Computed values

NiAs-type ZrTe, (10-10) facet / r2SCAN+rVV10 / surface formation energy 1.1 J m⁻²
WB4 (P63/mmc) / DFT (r2SCAN) / ΔH_f -0.2 eV per atom
Cu2GaAlSe4 (P2221) / DFT (r2SCAN) / rigidity modulus 32 GPa / Young's modulus 83 GPa
Rb3TaSe4 (Pnma) / DD-r2SCANH with spin-orbit coupling / calculated VBM–CBM gap 4.1 eV
Sc21N13 (R3, rhombohedral), NM calculation / DFT (r2SCAN) / theoretical density 3.74 g/cm3 / E_coh 5.94 eV per atom / Fermi-level density of states 0.709 per eV per atom
Nd2Fe4Co13 (R3m) / DFT (r2SCAN) / theoretical density 8.44 g/cm3 / energy relative to competing phases 68 meV atom⁻¹ / Fermi-level density of states 0.84 per eV per atom
Ba6Cd2In (Fmmm, orthorhombic) / DFT (r2SCAN) / ΔH_f -0.3 eV per atom
Mg15BeGe8Si8N32 (P1, triclinic) / r2SCANh / average volume per atom 11 A^3/atom